Simulation summary

formula & space group & case & method & remark & result \\
\hline
hexagonal 2H-MoS2 (P63/mmc) with Mo sites 3.12% occupied by V (5.8×10²⁰ dopants/cm³) & - & layered bulk, neutral dopants in a periodic supercell, undoped r2SCAN+rVV10 lattice parameters, without SOC & HSE06 on r²SCAN+rVV10 geometries & not checked against measurements & band velocity relative to the undoped band's (corrected for the array's band folding, at the Fermi surface) 1.02; spectral weight kept by the unfolded band (at the Fermi surface) 82 %; share of the band on V (at the Fermi surface) 8.8 %; share of the band on the replaced atom before doping (at the Fermi surface) 2.1 % \\
monoclinic HfO2 & #14 & strontium-titanium pair (Sr_Hf–Ti_Hf), most stable geometry for each charge state & HSE06 & the pair may not be bound; not checked against measurements & relaxation volume (charge -3, Fermi level at the valence band top) 14.9 Å³; relaxation volume (charge -3, Fermi level at the conduction band bottom) 14.7 Å³ \\
one Ar atom on free-standing monolayer 1H-WSe2 with one Se vacancy in the upper face & - & in its well within the opening & r²SCAN+rVV10 & new bonds form within the sheet; an electronic state is unsure & widening of the opening (mean in-plane move of the nearest W atoms away from the guest) 0.28 Å; largest displacement of an atom of the sheet 2.08 Å; net spin moment 0.00 μB \\
isolated Ag adatom at a close-packed step edge of Rh(100) & - & - & transition-state theory on r²SCAN+rVV10 with PBEsol's prefactor & this method missed its lab check on barriers; the program warned about an electronic state; the slab's magnetism may be an artefact & rate per path of hopping on the terrace (25 °C) 17000 s⁻¹; rate per path of hopping on the terrace (100 °C) 750000 s⁻¹; rate per path of hopping on the terrace (250 °C) 5.5e+07 s⁻¹; rate per path of hopping on the terrace (400 °C) 6e+08 s⁻¹ \\
amorphous-state AlOF & - & ligand transfer F* + B(CH3)3 → CH3* + BF(CH3)2, which hands CH3 to a top Al atom (originally bonded to 4 F and 2 O), lateral cell area of 1.39 nm² & r²SCAN+rVV10 & one site of one small amorphous model; the starting site has a lower form & length of the new C-Al bond in the product 1.93 Å \\
Al & #225 & oxygen-vacancy pair (O_i–V_Al) & RPBE & not checked against measurements & formation energy relative to that of O's most stable site 0.47 eV \\
Si(100)-(2×1), with one Cl on each dimer atom & - & etch step (*Si)SiCl3 + Br(g) → *Si• + SiBrCl3(g) (Br• breaking the last Si-Si back bond; once the site has reacted with 2 Cl2), 1.18 nm² cell & HSE06-D3(BJ)//r²SCAN+rVV10 with a CCSD(T) cluster correction & not checked against measurements; includes the strain of a crowded layer; without the halogen atom's spin-orbit coupling & adsorption energy before reaction (negative if bound) -0.20 eV \\
α-cristobalite SiO2(101) terminated by 4.9 non-geminal single silanol groups per nm² & - & reaction O-Cr(C5H5)* + H2O → O-Cr(OH)* + CpH (co-reactant's ligand exchange; following O-H* + CrCp2 → O-Cr(C5H5)* + CpH; the grafted Cr is bonded to one O and one OH of the surface), 1.63 nm² slab cell & transition-state theory on r²SCAN+rVV10 & this method missed its lab check on barriers; a lower path may exist; the products lie above the transition state & log10 of the rate constant of crossing the barrier in s⁻¹ (from the adsorbed state, 300 °C) 4.6; log10 of the rate constant of crossing the barrier in s⁻¹ (from the adsorbed state, 400 °C) 5.6 \\
O vacancy near the interface of Hf0.5Zr0.5O2/SiO2 on the Si(001) substrate & - & 1.1 Å into the amorphous Hf0.5Zr0.5O2 from interface 2, the first interface of SiO2 with Hf0.5Zr0.5O2, at a site bonded to 1 Hf + 2 Zr & r2SCAN & one site in one model; a metastable level in HSE06; the same calculation in HSE06 missed its lab check & transition level above valence band of Si (+1/0) 0.68 eV \\
bulk La2O3 & P-3m1 & etch reaction 1/2 La2O3(s) + 3 Htfac(g) → La(tfac)3(g) + 1.5 H2O(g) (tfac = trifluoroacetylacetonate) & ωB97M-V//r²SCAN+rVV10 & only r2SCAN+rVV10 has a lab check's verdict & overall reaction energy per atom removed -0.70 eV \\
gaseous Cu(nacnac)(C2H4) & - & name: (N,N'-dimethyl-2,4-pentanediiminato)(ethylene)copper & r²SCAN-D4//ωB97X-D3(BJ) & not checked against measurements & vertical ionization energy 6.48 eV; adiabatic ionization energy 6.44 eV \\
4H-SiC & #186 & gadolinium substitutional on silicon, 4H phase, silicon k position, net charge -1 on the defect & HSE06 (partly with r²SCAN force constants) + T-matrix & not checked against measurements; the defect's scattering is probably a little low; a charged defect's resonance can depend on the cell's size; from a small supercell, whose images affect the defect strongly & lowest resonant phonon-scattering frequency (sharp or broad, from the scattering phase shifts) 3.0 THz \\